{"formula": "Ir2SSb2Te", "sg": "P21", "xc": "TASK", "mean electron effective mass [m_e]": 0.46}
{"formula": "bismuth orthoniobate (BiNbO4)", "sg": "I41/a", "xc": "r2SCAN meta-GGA", "mean electron effective mass [m_e]": 1.01}
{"formula": "Cu4LaO4S2Sb3Se2", "sg": "I4mm", "xc": "GGA-PBEsol", "remark": "doubtful: the gap is so narrow that the bands may be inverted", "mean electron effective mass [m_e]": 0.20}
{"formula": "CrISe", "sg": "P21/m", "xc": "DFT-LDA", "remark": "doubtful", "mean electron effective mass [m_e]": 1.12}
{"formula": "CaHgP2Sr", "sg": "Cmc21", "xc": "GGA-PBEsol", "mean electron effective mass [m_e]": 0.14}
{"formula": "AlBe2GaN6Si2", "sg": "P1", "xc": "mBEEF", "mean electron effective mass [m_e]": 0.39}
{"formula": "As3Cl3SSe2", "sg": "R3", "xc": "rVV10", "mean electron effective mass [m_e]": 0.36}
{"formula": "Bi4CaLi8Sr", "sg": "P2/m", "xc": "GGA-PBEsol", "remark": "doubtful", "mean electron effective mass [m_e]": 0.32}
{"formula": "TaSe2H", "sg": "R3m", "xc": "rev-vdW-DF2", "mean electron effective mass [m_e]": 0.56}
{"formula": "Cd4HgSe5", "sg": "R3m", "xc": "r2SCAN meta-GGA", "mean electron effective mass [m_e]": 0.05}
{"formula": "GaInSe3", "sg": "Cc", "xc": "r2SCAN meta-GGA", "mean electron effective mass [m_e]": 0.16}
{"formula": "GaMgN4PZn", "sg": "Pc", "xc": "MGGAC", "mean electron effective mass [m_e]": 0.33}
{"formula": "In4TeSe2S", "sg": "P2/m", "xc": "r2SCAN+D3(BJ)", "mean electron effective mass [m_e]": 0.13}
{"formula": "Cd2Hg2S3Se2Zn", "sg": "Cm", "xc": "r2SCAN meta-GGA", "mean electron effective mass [m_e]": 0.08}
{"formula": "MgAg2GeSe4", "sg": "I-4", "xc": "r2SCAN meta-GGA", "mean electron effective mass [m_e]": 0.14}
{"formula": "BiS2Sb5Se4Te3", "sg": "P1", "xc": "r2SCAN meta-GGA", "mean electron effective mass [m_e]": 0.16}
{"formula": "Hg4Mg8S7Se4Te", "sg": "P3m1", "xc": "GGA-PBEsol", "mean electron effective mass [m_e]": 0.10}
{"formula": "Ba2Br3I3Pb", "sg": "P-62m", "xc": "GGA-PBEsol", "mean electron effective mass [m_e]": 0.67}
{"formula": "AcNaPb2S4", "sg": "I-4m2", "xc": "r2SCAN meta-GGA", "mean electron effective mass [m_e]": 0.28}
{"formula": "YMn3Al4O12", "sg": "Im-3", "xc": "GGA-PBEsol", "remark": "not the ground state", "mean electron effective mass [m_e]": 1.63}
{"formula": "BaO6PbZr2", "sg": "Fm-3m", "xc": "MS1", "mean electron effective mass [m_e]": 0.37}
{"formula": "Mg2PbS3", "sg": "P-3m1", "xc": "HSE06 hybrid DFT", "mean electron effective mass [m_e]": 0.39}
{"formula": "NiCl2", "sg": "P63mc", "case": "sheet, 2 layers", "xc": "MS2", "remark": "doubtful", "mean electron effective mass [m_e]": 1.39}
{"formula": "As2CoMg2O8", "sg": "P-1", "xc": "GGA-PBEsol", "remark": "doubtful", "mean electron effective mass [m_e]": 5.79}